Calculated properties

Within r2SCAN meta-GGA, Al₄As₃GaP₂ (R3m, rhombohedral) (sheared by +1.8% between the [112̄0] and [0001] axes) (remark: doubtful) is found to have an electron band mass of 0.34 m_e.
Within DFT-LDA, HfInN₄Ti₂ (P2/m, monoclinic) (sheared by +6.75% between the [001] and [010] axes) is found to have a DOS within ~0.2 eV of E_F of 0.481 states/eV per atom.
Within GGA-PBEsol, Au₃PSe₄ (Pmn2₁, orthorhombic) is found to have a cell volume per atom of 23.3 A^3/atom.
C₃MoTaTi (C2/m, monoclinic) was studied in WC (remark: doubtful: it includes the strain energy of another functional's geometry), where its E_f equals -0.58 eV/atom.
Within HSE06 hybrid DFT, HfIr₂Mn (Fm3̄m, cubic) is found to have a magnetization M of 1.25 μB per atom.
Within HSE06 hybrid DFT, Mo₃NP (Cmcm, orthorhombic) is found to have an E_f of -0.29 eV/atom.
Within MACE-MPA-0 (machine-learned potential), GeLiNO (Pmmn, orthorhombic) (remark: without LO-TO splitting) is found to have a maximum zone-center phonon frequency (no LO-TO splitting) of 602 cm-1.
CSiW₃ (Cmcm, orthorhombic) was studied in GGA-PBEsol, where its cell volume per atom equals 13.0 A^3/atom.
AlCuSSe (Pc, monoclinic) (P1 ordering, 50% unlike pairs) was studied in AM05 (remark: doubtful: it includes the strain energy of another functional's geometry), where its relative energy vs. I212121 ordering equals -1.879 meV/atom.
CoCuRu₂Ti₄ (Amm2, orthorhombic) was studied in PET-OMat-S (machine-learned potential), where its Hill-averaged shear modulus G_H equals 67.88 GPa, its Hill Young's modulus E_H equals 179.4 GPa, its Poisson's ratio ν_H in the Hill approximation equals 0.322, its isotropic aggregate V_P equals 5.864 km/s, its transverse wave speed c_T in a polycrystalline solid equals 3.007 km/s and its Θ_D (elastic) equals 413.4 K.
InO₆Sc₃ (Cm, monoclinic) (in the unit cell of InGa₃O₆) was studied in TPSS, where its electron band mass equals 0.70 m_e.
CoCuPd₂Sn₄ (P3m1, trigonal) was studied in PET-OMat-S (machine-learned potential), where its cell volume per atom equals 19.4 A^3/atom.